crystal & space group & system & theory & unit cell dimension a [Å] & c-axis lattice parameter [Å] & D_calc [g cm⁻³] & average nearest-neighbour interatomic distance [Å] & shortest Si–neighbor distance in the first coordination shell [Å] & maximum first-shell Si–neighbour separation r_max [Å] & measured \\
\hline
silica & I-42d, #122 & +2% uniaxial strain along [110] & r2SCAN & 5.006 & 7.285 & 2.186 & 1.612 & 1.612 & 1.612 & unstrained SiO2 (amorphous, fused quartz glass): density = 2.2 g/cm³ (293 K); unstrained SiO2 (β-cristobalite, I-42d): a = 5.07, c = 7.17 Å \\